formula, case, method, Hirshfeld charge on Rh [e], Hirshfeld charge on each trifluorophosphine ligand [e]
gaseous Rh(PF3)3⁻, "singlet, anion of: tris(trifluorophosphine)rhodium", ωB97X-D3(BJ), -0.15, -0.28